According to r²SCAN, gold-197 Mössbauer spectra of AuPtY [I4mm] has an Au quadrupole splitting of -1.48 mm/s, a gold electric field gradient (Vzz) of -13.9 ×10²¹ V/m² and an Au quadrupolar asymmetry parameter ηQ of 0.00.
At the r²SCAN level, Ge₂NiY₂ [C2/m] shows a Curie point Tc of 143 K and a spin-wave bandwidth of 301 meV.
According to r2SCAN+rVV10 and r2SCAN, MgGa2SnAs4 [I-42m] has a m* (hole polaron) of 0.43 m₀.
According to r2SCAN+U+rVV10, Cl₈HgMn₃ [R-3m] has a mercury electric field gradient (Vzz) of 5.14 ×10²¹ V/m², a Hg quadrupolar asymmetry parameter ηQ of 0.00, a modulus of the mercury nuclear quadrupole coupling e²Qq/h of 48.1 MHz and a highest NQR transition frequency for Hg of 24.1 MHz.
According to r²SCAN, AgAlGeS₄ [I-4] has an Ag RMS displacement per axis at 0 K of 0.053 Å, an Al RMS displacement per axis at 0 K of 0.053 Å, a Ge RMS displacement per axis at 0 K of 0.043 Å and a S RMS displacement per axis at 0 K of 0.054 Å.
At the r2SCAN with spin–orbit coupling level, NiRh4Zn2Ge [P4/mmm] shows a magnetocrystalline anisotropy constant of -0.94 MJ/m³ and a magnetocrystalline energy of -0.62 meV per magnetic atom.
According to r2SCAN+rVV10 shifted to the HSE06 gap, PaPuCl5 [P21/m] has a lowest photon energy with direct absorption coefficient α_dir ≥ 10 μm⁻¹ of 0.88 eV.
At the r2SCAN with spin–orbit coupling level, Fe₃Ta₂Y [P4/mmm] shows a magnetocrystalline anisotropy constant of 1.78 MJ/m³ and a magnetocrystalline energy of 0.35 meV per magnetic atom.
At the r2SCAN with spin–orbit coupling level, EuH₈Mg₂Os [P-3m1] shows a magnetocrystalline anisotropy constant of -0.90 MJ/m³ and a magnetocrystalline energy of -0.68 meV per magnetic atom.
According to r²SCAN, a neutral vacant Co site (VCo) in CoGeMn₂ [Imm2] (Co-rich) has a formation energy without structural relaxation of 0.69 eV.
At the r2SCAN with spin–orbit coupling level, BaGe₂Mn₂ [I4/mmm] shows an orbital moment μL of Mn for spins parallel to the c axis of 0.010 Bohr magnetons and an orbital moment of Mn for a-axis magnetisation of 0.007 Bohr magnetons.
According to HSE06 with spin–orbit coupling, In0.1875Al0.8125N/Al0.5625Ga0.4375N on GaN(0001) (remark: the electron barrier from the first layer into the second missed its lab check) has a theoretical energy gap of In₀.₁₈₇₅Al₀.₈₁₂₅N of 3.908 eV.
At the r²SCAN level, Au₃O₆Pb [C2/m] shows a mean atomic volume of 14.7 Å³/atom.
At the r2SCAN with spin–orbit coupling level, MnS₆Ta₃ [P6₃22] shows a magnetocrystalline anisotropy constant of -0.39 MJ/m³ and a magnetocrystalline energy of -0.45 meV per magnetic atom.
At the r2SCAN with spin–orbit coupling level, iron tetrafluoride (FeF₄) [P2₁2₁2₁] shows a magnetocrystalline anisotropy constant of 0.23 MJ/m³, a magnetocrystalline energy of 0.088 meV per magnetic atom, an anisotropy field Ba of 0.76 T, a magnetic hardness parameter √(K/(μ₀M_s²)) of 0.71 and a BH_max limit of 115 kJ/m³.
At the r²SCAN level, a neutral Ti vacancy in Ti9SnO20 [C2/m] (site 4i at 0.4 0 0.91, Ti-rich) shows a formation energy without structural relaxation of 17.48 eV and a ΔM_tot of 2 Bohr magnetons.
According to r2SCAN with spin–orbit coupling, MnAg2Au [I4/mmm] has an orbital moment of Mn for a-axis magnetisation of -0.002 Bohr magnetons, an orbital contribution to the Mn magnetic moment with spins oriented along [0 0.93 1] of -0.016 Bohr magnetons, an orbital contribution to the Ag magnetic moment with spins oriented along [0 0.93 1] of 0.004 Bohr magnetons and an orbital contribution to the Au magnetic moment with spins oriented along [0 0.93 1] of 0.027 Bohr magnetons.
At the r²SCAN level, Ba₂Ca₄Ni [I4/mmm] shows a barium electric field gradient (Vzz) of -0.12 ×10²¹ V/m², a Ba quadrupolar asymmetry parameter ηQ of 0.00, a modulus of the barium nuclear quadrupole coupling e²Qq/h of 0.681 MHz and a highest NQR transition frequency for Ba of 0.340 MHz.
At the r2SCAN with spin–orbit coupling level, gadolinium niobate (GdNbO₄) [P2/c] shows an orbital contribution to the Gd magnetic moment with spins oriented along [1 0 −0.08] of 0.014 Bohr magnetons and a Gd orbital moment for magnetization along the b axis of 0.015 Bohr magnetons.
At the r²SCAN level, IrNi [C2/m] shows a modulus of the iridium nuclear quadrupole coupling e²Qq/h of 125 MHz and a highest NQR transition frequency for Ir of 63.6 MHz.
At the r²SCAN level, Ag₆AuZn₅ [Immm] shows a gold electric field gradient (Vzz) of -2.56 ×10²¹ V/m², an Au quadrupolar asymmetry parameter ηQ of 0.85, a modulus of the gold nuclear quadrupole coupling e²Qq/h of 33.9 MHz and a highest NQR transition frequency for Au of 18.9 MHz.
According to r2SCAN with spin–orbit coupling, AsPd₂ [Cmc2₁] (remark: The undoped crystal's own electrons and holes change the coefficient by 10 μV/K or more up to 10²¹ per cm³ at 300 K, up to 10²¹ at 600 K and up to 10²¹ at 900 K, and the second set's often at heavier doping and lower temperature too. Those values, of which some even have their sign reversed, hang on the overlap, and on giving electrons and holes the same relaxation time. r2SCAN can close a real gap. HSE06 gives these bands no gap) has a S (undoped, τ ∝ 1/DOS, 300 K) of -3 μV/K.
At the HSE06 with spin–orbit coupling level, Ca₅STe₄ [Immm] shows an undoped a-axis Seebeck coefficient at 900 K of 7 μV/K, a Seebeck coefficient Sb of the undoped material at 900 K of -432 μV/K and an intrinsic Scc(900 K) of -528 μV/K.
At the r2SCAN+rVV10 level, AuBa₄Bi₂ [R-3m] shows a gold electric field gradient (Vzz) of -0.58 ×10²¹ V/m², an Au quadrupolar asymmetry parameter ηQ of 0.00, a modulus of the gold nuclear quadrupole coupling e²Qq/h of 7.73 MHz and a highest NQR transition frequency for Au of 3.86 MHz.
According to r2SCAN with spin–orbit coupling, IrRuV₂ [Cmcm] has an orbital moment of Ir for a-axis magnetisation of 0.011 Bohr magnetons.
According to r²SCAN, Mg4IrCu [I422] has a yellowness (b*) of 5 and a C* of 5.
According to HSE06 with spin–orbit coupling, Cu2ZnGeSe2S2 [Fmm2] has a S (undoped, τ ∝ 1/DOS, 600 K) of -912 μV/K and a S (undoped, τ ∝ 1/DOS, 900 K) of -604 μV/K.
At the r²SCAN level, Fe₄IrNi [P2₁/m] shows a modulus of the iridium nuclear quadrupole coupling e²Qq/h of 54.4 MHz and a highest NQR transition frequency for Ir of 28.2 MHz.
At the r2SCAN+rVV10 level, iridium-193 Mössbauer spectra of BrCl₅IrRb₂ [I4mm] shows an Ir quadrupole splitting of 0.94 mm/s, an iridium electric field gradient (Vzz) of 6.13 ×10²¹ V/m² and an Ir quadrupolar asymmetry parameter ηQ of 0.00.
At the r²SCAN level, CrB-type PtZr shows a platinum electric field gradient (Vzz) of 30.0 ×10²¹ V/m² and a Pt quadrupolar asymmetry parameter ηQ of 0.39.
According to r2SCAN+rVV10 with HSE06 band edges, monolayer PbI2 on Pt(111) (remark: this method failed a lab check: a barrier's change between two contacts, against spectra) has an n-type Schottky barrier of 0.414 eV.
At the r2SCAN with spin–orbit coupling level, Mn₂VZn [P4/mmm] shows an orbital moment μL of Mn for spins parallel to the c axis of 0.008 Bohr magnetons and an orbital moment of Mn for a-axis magnetisation of 0.006 Bohr magnetons.